Simulation summary

formula; space group; system; theory; remark; result; measured
SnC; P4_2/mnm; +1% uniaxial strain along [001]; r²SCAN; doubtful; "ε∞ (isotropic average) 8.969; long-wavelength refractive index n∞ averaged over polarisation directions 2.995"; -
HgCdMg2S2Se2; Pmm2; -1.5% biaxial strain in the (010) plane; PBEsol; doubtful; "ε∞ (isotropic average) 6.281; long-wavelength refractive index n∞ averaged over polarisation directions 2.506"; -
BaCa2Se2S; Imm2; -; r²SCAN; -; "ε∞ (isotropic average) 4.847; long-wavelength refractive index n∞ averaged over polarisation directions 2.201"; -
YScO4; Cm; +2% biaxial strain in the (010) plane; SOGGA; -; "ε∞ (isotropic average) 4.616; long-wavelength refractive index n∞ averaged over polarisation directions 2.149"; -
CsRb2KI4; Cmmm; -; r2SCAN+D4; -; "ε∞ (isotropic average) 2.692; long-wavelength refractive index n∞ averaged over polarisation directions 1.641"; -
B1 RaS; -; -; PBEsol; -; "ε∞ (isotropic average) 4.863; long-wavelength refractive index n∞ averaged over polarisation directions 2.205; signed birefringence (nε − nω) 0.000"; -
scheelite-type MoCaO4; I4_1/a; +3% biaxial strain in the (110) plane; LDA; -; "ε∞ (isotropic average) 3.927; long-wavelength refractive index n∞ averaged over polarisation directions 1.982"; unstrained MoCaO4 (I41/a): refractive index 1.97
Mg4ZnCdS6; C2/m; -; r2SCAN+D4; -; "ε∞ (isotropic average) 5.741; long-wavelength refractive index n∞ averaged over polarisation directions 2.396"; -
Ba4P2FBr; P2/m; -; r2SCAN+D4; doubtful; "ε∞ (isotropic average) 5.275; long-wavelength refractive index n∞ averaged over polarisation directions 2.297"; -
Cs5CuO2Te; P4/mmm; at 1 GPa; r²SCAN; doubtful; "ε∞ (isotropic average) 3.576; long-wavelength refractive index n∞ averaged over polarisation directions 1.891"; -
FrRb3Te2; P-4m2; -; r²SCAN; -; "ε∞ (isotropic average) 3.300; long-wavelength refractive index n∞ averaged over polarisation directions 1.817"; -
CaAcGaO4; I4mm; -; AM05; -; "ε∞ (isotropic average) 4.389; long-wavelength refractive index n∞ averaged over polarisation directions 2.095; signed birefringence (nε − nω) 0.010"; -
Na6OTe2; Fm-3m; -; PBEsol; doubtful; "ε∞ (isotropic average) 5.901; long-wavelength refractive index n∞ averaged over polarisation directions 2.429"; -
Al4InNAs4; Imm2; -; PBEsol; doubtful; "ε∞ (isotropic average) 11.34; long-wavelength refractive index n∞ averaged over polarisation directions 3.367"; -
Zn3Cd2S2Se3; Imm2; -0.75% uniaxial strain along [010]; PBEsol; doubtful; "ε∞ (isotropic average) 7.173; long-wavelength refractive index n∞ averaged over polarisation directions 2.678"; -
Mg6TeS5; Pm; -; PBEsol; -; "ε∞ (isotropic average) 4.483; long-wavelength refractive index n∞ averaged over polarisation directions 2.117"; -
ordered BaTe0.25Se0.75; R-3m; -; N12; -; "ε∞ (isotropic average) 5.404; long-wavelength refractive index n∞ averaged over polarisation directions 2.325; signed birefringence (nε − nω) -0.007"; -
SrHN; Cmcm; -; EV93; -; "ε∞ (isotropic average) 4.016; long-wavelength refractive index n∞ averaged over polarisation directions 2.004"; -
InGa3N4; Pm; -; PBEsol; doubtful; "ε∞ (isotropic average) 6.686; long-wavelength refractive index n∞ averaged over polarisation directions 2.586"; -
ordered Mg0.6Zn0.4Te; I-4m2; -; AM05; -; "ε∞ (isotropic average) 6.718; long-wavelength refractive index n∞ averaged over polarisation directions 2.592; signed birefringence (nε − nω) -0.057"; -
Ba2NF; R-3m; +2.4% biaxial strain in the (0001) plane, other dimensions held; r²SCAN; doubtful; "ε∞ (isotropic average) 4.767; long-wavelength refractive index n∞ averaged over polarisation directions 2.183"; -
CsCl3; R-3m; -; AM05; -; "ε∞ (isotropic average) 3.259; long-wavelength refractive index n∞ averaged over polarisation directions 1.805; signed birefringence (nε − nω) 0.628"; -
Ca2Na2AsP; P-4m2; -; HLE16; -; "ε∞ (isotropic average) 5.045; long-wavelength refractive index n∞ averaged over polarisation directions 2.246; signed birefringence (nε − nω) 0.000"; -
Cs2AsNO6; Pmm2; -; LDA; -; "ε∞ (isotropic average) 2.696; long-wavelength refractive index n∞ averaged over polarisation directions 1.642"; -